MgZnO2 in R-3m, rhombohedral | r²SCAN | electron density of states mass: 0.30 m_e | effective density of conduction states at 300 K: 4.2e+18 per cm³ | distance to the next conduction band: 3.92 eV | hole mass: 2.2 m_e | hole density of states mass: 4.0 m_e | effective density of valence states at 300 K: 2e+20 per cm³
K2Co(SO4)2·6H2O Tutton's salt | r²SCAN+U | electron density of states mass: 22 m_e | effective density of conduction states at 300 K: 2.5e+21 per cm³ | distance to the next conduction band of its spin: 0.00 eV | distance to the conduction bottom of the other spin: 0.96 eV | hole density of states mass: 14 m_e | effective density of valence states at 300 K: 1.4e+21 per cm³